BiAs2S4 [P1], Te substituting for Bi (site 1 of 2), 1 in 4 by SCAN+rVV10 (remark: doubtful: it includes the strain energy of another functional's geometry) => substitution energy 1.46 eV